Computed values

| crystal | space group | system | theory | calculated direct gap E_g,dir [eV] |
|---|---|---|---|---|
| LiScBaSSe2 | #63 | +1% isotropic strain within the (100) plane | r2SCAN | 1.903 |